First-principles data

At the BEEF-vdW level, the (10-10) surface of Au2In6Sn in P-3m1 (16.1 Å film) (remark: doubtful: it includes the strain energy of another functional's geometry) shows a surface energy of 0.4 J/m².
According to TM, a neutral Sr interstitial in SrCaSn in P31m (27-atom cell, from the pure elements) (remark: doubtful: it includes the strain energy of another functional's geometry) has an E_f of 2.4 eV.